First-principles data

Compound & Symmetry & Method & Magnetic moment per atom [Bohr magnetons per atom] \\
\hline
Co2PtNi & I4/mmm & MS1 & 1.19 \\